Simulation summary

HISS gives C-on-O substitutional defect near the amorphous SiO2/amorphous InGaZnO4 heterointerface (depth in a-SiO2 = 1.2 Å, relative to interface 1) (remark: one site in one model; includes a wider rearrangement of the stack; an unsure charge correction; the same calculation in HSE06 missed its lab check) a trap energy ET − EV for the +4/+2 transition, with respect to the a-InGaZnO4 valence band of 3.12 eV.
HSE06 predicts that N on O's site with added F near the interface of amorphous Al2O3 on amorphous InGaZnO4 (0.2 Å into the amorphous InGaZnO4 from interface 1) (remark: one site in one model; one charge is only metastable; the glass itself may hold the carrier; includes a wider rearrangement of the stack; an unsure charge correction; its depth differs with its charge; this method missed its lab check) has a trap energy ET − EV for the +5/+4 transition, with respect to the a-InGaZnO4 valence band of -0.01 eV.